Calculated properties

When a self-trapped electron in Lu3Ga5O12 [Ia-3d] is calculated with DFT-r2SCAN (remark: no self-trapped carrier was found), the self-trapping energy E_ST is 0.00 eV.
When Zn on Ga's site next to a vacancy of In in InGaZnO4 [P2/m] (an ordered alloy) is calculated with DFT-HSE06 (remark: Zn_Ga–v_In(+1) can rearrange into a lower defect; the host may rearrange around Zn_Ga–v_In(+1); a lower state of Zn_Ga–v_In(+1) may be missing; Zn_Ga–v_In can rearrange into a lower defect; the host may rearrange around v_In(0)), the complex binding energy for Fermi energy at the valence band edge (positive means attraction) is 1.10 eV.
When a (131)-oriented Sr6Se5S surface [C2/m] (top layer Sr6Se5S, then Sr6Se5S) is calculated with r²SCAN+rVV10, the azimuthally averaged tensile surface stress is 0.8 N/m.
We ran r²SCAN+rVV10 on a neutral missing N atom in C14H28Co3N6O20P4 [P-1] (2i site at (0.04, 0.42, 0.65), N-rich conditions) and found that its formation energy is 2.18 eV.